DFT results

Cu3(TeO3)2Br2 [C2/m] (at T = 300 K) was studied in r2SCAN+rVV10, where its median speed (heat carriers along the best direction) equals 2.3 km/s and its median lifetime (heat carriers along the best direction) equals 5.5 ps.

Within r2SCAN+U+rVV10, CdI2-type TiCl2 [P-3m1] (at 300 K) is found to have a median speed (heat carriers along the best direction) of 2.2 km/s and a median lifetime (heat carriers along the best direction) of 8.9 ps.

Within r2SCAN meta-GGA, barium copper hafnium sulfide (Ba2Cu2HfS5) [C2/m] (at T = 300 K) is found to have a median speed (heat carriers along the worst direction) of 1.4 km/s and a median lifetime (heat carriers along the worst direction) of 12 ps.

Cu2CoSiO5 [C2/m] (at T = 300 K) was studied in r2SCAN+U, where its median speed (heat carriers along the best direction) equals 3.3 km/s and its median lifetime (heat carriers along the best direction) equals 13 ps.

Within r2SCAN meta-GGA, MgB2O4 [Pbcn] (at 600 K) is found to have a median speed (heat carriers along the best direction) of 5.1 km/s and a median lifetime (heat carriers along the best direction) of 0.39 ps.

Within r2SCAN meta-GGA, strontium yttrium manganese sulfide (Sr2YMnS5) [Cmc2_1] (at T = 300 K) is found to have a median speed (heat carriers along the worst direction) of 1.9 km/s and a median lifetime (heat carriers along the worst direction) of 12 ps.

Within r2SCAN+rVV10, gold fluoride (AuF) [Pnma] (at T = 300 K) is found to have a median speed (heat carriers along the worst direction) of 0.73 km/s and a median lifetime (heat carriers along the worst direction) of 11 ps.

Within r2SCAN meta-GGA, TiPN3 [Amm2] (at T = 600 K) is found to have a median speed (heat carriers along the worst direction) of 3.9 km/s and a median lifetime (heat carriers along the worst direction) of 1.5 ps.